With ωB97M-V/SMD//B3LYP-D4, we obtain for the fifth transition state in the aqueous cleavage of the Si-O bond of SiF3-OSiH3 (a cluster model of SiO2) by NH2OH (by its O) (3 further explicit waters, etchant at 1 mol/L, associative path; at this point: H transfer) a Si-O WBO (bond to leaving group) of 0.47, a charge of the central Si in Knizia's intrinsic atomic orbital scheme of 1.92 e and a partial charge on the leaving oxygen from intrinsic atomic orbital analysis of -0.93 e. Calculations on the magnesium–titanium complex (Mg_Si–Ti_Si) in 4H-SiC (4H polytype, charge -2, C1 symmetry, local vibrational mode: the 2nd highest of 5, mostly of atoms other than the defect's Mg, in a phonon gap) with RPBE at r²SCAN's lattice (remark: its lab check passed, but had no case like this) yield a wave number within the harmonic approximation of 697 cm⁻¹. With PBEsol, we obtain for Hf0.5Zr0.5O2 in the centrosymmetric orthorhombic Pbcn structure with aluminum substituting for 6.25% of the cations and fluorine for 3.12% of the anions (relaxed lattice parameters and positions (zero stress), one Hf15Zr15Al2O62F2 SQS, no configurational averaging) (remark: not checked against measurements) a calculated band-gap energy (counting any defect levels) of 4.45 eV. Calculations on the reaction cyclo[CH2CH2CH2CH2CH2]* → cyclo[CH2CH2CH2CH2CH]* + H* on Al-terminated NiAl(100) with harmonic transition-state theory on RPBE//rev-vdW-DF2 (remark: the reactant is unbound in this method, so this means little) yield a log10 kf(200 °C) in s⁻¹ of 2.2, a log10 kf(300 °C) in s⁻¹ of 3.8 and a log10 kf(400 °C) in s⁻¹ of 5.0. With HSE06 on r²SCAN geometries, we obtain for an O atom (bonded to 3 Ga; 3.77 Å from the defect) at interstitial H (charge -1; as a hydroxyl; nearest metals Ga at 2.5 Å, Ga at 2.8 Å, Ga at 2.8 Å, Ga at 2.8 Å and Zn at 3.2 Å) in amorphous Ga-Zn oxide (Ga:Zn = 5:1) (remark: such values missed their lab check; a learned potential made the glass; metals trap two of the electrons) a ¹⁷O quadrupolar coupling constant C_Q of 5.58 MHz. With HSE06, we obtain for Al on La's site next to Ge on La's site in hexagonal La2O3 in P-3m1 (charge 0, spin 1/2, about C1 symmetry, nucleus: La with 7 O at 2.38 to 2.80 Å, 5.42 Å from the atom with the most spin) (remark: this charge is never the stable one; the isotropic part lacks core polarization) an isotropic hyperfine constant a_iso of ¹³⁹La of 17.2 MHz and an axial component T of the ¹³⁹La A-tensor (A∥ = a_iso + 2T) of 2.39 MHz. Calculations on BAs (F-43m) with Zn on 6.25% of the B sites (2.3×10²¹ cm⁻³) (periodic array of neutral dopants, at the undoped r2SCAN lattice, no spin-orbit coupling) with TASK on r²SCAN geometries (remark: not checked against measurements; the Fermi level is uncertain) yield a distance of EF below the VB edge of 0.589 eV and an EC − EF of 1.941 eV. Calculations on a surface Ge atom (bonded to H, Si and Ge, and to Si of the adsorbate; 1.5 Å below the adsorbate-free surface's top heavy atom) beside reacted SiH2I2 (split into H2ISi (on Ge) and I (on Si)) on dimerized (100) face of Si0.5Ge0.5, each dimer carrying OH on its silicon atom and H on its germanium atom, with the OH groups zigzagging from side to side along the row (at a coverage of 0.82/nm²) with r²SCAN+rVV10 (remark: one random arrangement of the alloy; other products may be lower) yield a length of the Ge–H bond of 1.56 Å, a length of the Ge–Si bond of 2.39 Å, a Ge-Ge bond distance of 2.46 Å and a Ge–Si bond length to the adsorbate of 2.38 Å. Calculations on a molybdenum interstitial (Mo_i) in trigonal LiNbO3 (chemical potentials referenced to the elemental phases) with HSE06 (remark: a lower state may be missing; an unsure finite-size correction; the guest may have taken a host atom's site; a hybrid suits this metal reservoir poorly; not checked against measurements) yield a formation energy ΔEf with the Fermi level at the center of the bandgap of -2.57 eV. With rev-vdW-DF2, we obtain for the reaction Ru(tmm)(CO)3* + O* → Ru(tmm)(CO)2* + CO2* on Ru(10-15) precovered with 8.9 O per nm² (1.69 nm² cell, tmm: trimethylenemethane) (remark: this method missed its lab check on clean surfaces' barriers; the layer rearranges into a higher form than its reference, and a lower one may exist; an adsorbed state may be short-lived; the layer rearranges into a lower form than its reference; the layer has a lower arrangement that the search missed; the barrier may be far too high, as the path may not begin at the reactant's lowest pose; the search may have missed a lower arrangement of the layer; the barrier may be too low, as DFT didn't follow the whole path; DFT didn't follow the whole path) a ΔE‡ from the separately adsorbed reactants of 1.62 eV. With ωB97M-V/SMD//B3LYP-D4 with 12 explicit outer waters, we obtain for the [Zr(C6H5O3)(OH)3(H2O)] species in an aqueous medium (octahedral, singlet, ligand bound by 1 carbonyl O and 1 phenolic O; ligand, in any protonation state: maltolate) a net intrinsic atomic orbital charge of the outer-sphere water molecules of -0.06 e. With r2SCAN, we obtain for interstitial iron diffusion in monoclinic ZrO2 (path: the lowest for long-range travel within one plane, charge 0) (remark: the supercell may bias an open shell's anisotropy; not checked against measurements) a lowest eigenvalue of the saddle-point elastic dipole tensor relative to the orientation-averaged ground state (positive for lattice expansion) of -2.4 eV, an intermediate principal component of the activation elastic dipole, saddle point minus orientation-averaged ground state (positive if it expands the crystal) of 12.7 eV and a largest principal value of the saddle-point elastic dipole tensor relative to the orientationally averaged ground-state dipole tensor (positive for lattice expansion) of 17.1 eV.